Simulation summary

Q: What does r²SCAN give for CuInZrSeS₂ in Cmcm (remark: elastically unstable)?
A: The elastic stiffness constant C44 is -5.8 GPa, the elastic stiffness constant C55 is 32.1 GPa and the elastic stiffness constant C66 is 16.5 GPa.